First-principles data

formula; symmetry; functional; result
hexagonal Sc3In; -; r2SCAN; "scandium 3d density of states at the Fermi energy per eV per scandium atom 0.91; indium 5s density of states at the Fermi energy per eV per indium atom 0.007; indium 5p density of states at the Fermi energy per eV per indium atom 0.13"
Y3AlGe3; Cmcm; r2SCAN; "lightness (L*) 74; redness (a*) 3; CIELAB b* 1; C* (CIELAB color) 3"
Sb2As; C2/m, monoclinic; r2SCAN+rVV10; resistivity × MFP, worst axis 40.4 ×10⁻¹⁶ Ω m²
potassium neptunium fluoride K5Np2F12; P-1, triclinic; r2SCAN+U; on-site magnetic moment m_Np 2.99 μB